First-principles data

Sn₂Cu₂PtNiSc₂ (P-4m2) was studied in PET-OMat-S (machine-learned potential) (remark: doubtful: the cell and its end members may not have kept one structure), where its energy of mixing from ScPtCuSn and ScNiCuSn in the F-43m structure equals 2.488 meV/atom.